DFT results

We ran r2SCAN+rVV10 on monoclinic TiVS4 [C2/m, #12] and found that its magnetic moment at the Ti site is 0.10 μB and its magnetic moment at the V site is 1.07 μB.

We ran r2SCAN+rVV10 on trigonal AsP [P3m1, #156] and found that its interband absorption onset energy is 1.79 eV, its solar absorptance of an opaque sample is 68 %, its T_vis of a 10 nm film is 52 %, its spectral width of the indefinite-permittivity range is 0.00 eV and its average interband dielectric loss factor ε″ over the 800–2500 nm band is 0.00.